When a (110) thin film of Pd8ZnIn2 (thickness t ≈ 12 Å (ordered-cell indices), Tl substitution at the outermost In sites) is calculated with hybrid DFT (HSE06), the work function is 4.35 eV. When the (001) surface of Hf2Zr2N3 in C2/m (10.8 Å film) is calculated with r2SCAN+D3(BJ)-ATM, the work function is 3.53 eV. When an ultrathin sheet of Hf3TaS2Se6 in P2/m (number of layers: 1) is calculated with rev-vdW-DF2, the work function is 5.08 eV. When a MgNi(10-10) slab in P63/mmc (8.6-Å-thick slab) is calculated with DFT (PBEsol), the work function is 3.94 eV. When a (100) thin film of Hf4TiC5 (~7 Å thick ({310} of the parent cubic lattice), outermost C replaced by Ge) is calculated with DFT (PBEsol), the work function is 3.84 eV. We ran optPBE-vdW on a NaCl-type CeN(110) slab (3.5-Å-thick slab) and found that its work function is 2.64 eV. When the (010) surface of V3S4 in C2/m (4.8 Å film) is calculated with DFT (r2SCAN) (remark: not the ground state), the work function is 5.12 eV. When the (100) surface of Y2ZnSn in P21/m (11.2 Å film) is calculated with DFT (PBEsol), the work function is 3.84 eV. When a LaY4P5(001) slab in Immm (10.0-Å-thick slab) is calculated with EV93, the work function is 3.30 eV. We ran DFT (PBEsol) on the (100) surface of SrCeI4 in C2/c (8.3 Å film) and found that its work function is 3.76 eV. We ran r2SCAN+SOC on the (100) surface of MgAuZn2 in I-4m2 (8.1 Å film) and found that its work function is 4.11 eV. When a Sc2RuZn4(100) slab in P4/nmm (13.4-Å-thick slab) is calculated with r2SCAN+SOC, the work function is 4.08 eV. When an IrRhZn4Si2(11-20) slab in P-6m2 (10.1-Å-thick slab) is calculated with hybrid DFT (HSE06) (remark: doubtful: the cell's symmetry or starting geometry may have kept it from a lower structure), the work function is 4.80 eV. When a FeCo2Ni2(11-20) slab in R3m (7.4-Å-thick slab) is calculated with DFT (PBEsol), the work function is 4.43 eV. When a MoPtPdNi(110) slab in P4mm (3.8-Å-thick slab) is calculated with HISS+SOC, the work function is 4.79 eV. We ran DFT (r2SCAN) on an In3Te(110) slab in P4/mmm (5.6-Å-thick slab) and found that its work function is 4.11 eV. When a Sc2Pd2Sn(100) slab in P4/mbm (15.0-Å-thick slab) is calculated with MS1, the work function is 3.41 eV. We ran DFT (PBEsol) on a RuPtNiAl3(110) slab in P4mm (8.6-Å-thick slab) and found that its work function is 4.88 eV. We ran DFT (r2SCAN) on a MoNiB2(010) slab in P21/m (12.1-Å-thick slab) and found that its work function is 4.95 eV. We ran DFT (PBEsol) on a (100) thin film of LuFe4Ge2 (around 10 angstroms thick, outermost germanium swapped out for lead) and found that its work function is 4.23 eV. When a Ti2RhN(11-20) slab in R-3m (4.4-Å-thick slab) is calculated with HISS, the work function is 3.45 eV. We ran DFT (r2SCAN) on a (110) thin film of GdCu2In (around 9 angstroms thick, outermost gadolinium swapped out for titanium) and found that its work function is 4.32 eV. We ran AM05 on the (10-10) surface of Rh5Co in P-3m1 (9.2 Å film) and found that its work function is 4.58 eV. We ran DFT (PBEsol) on a (110) thin film of Sc2NiAl (film thickness ~9 Å) and found that its work function is 3.76 eV.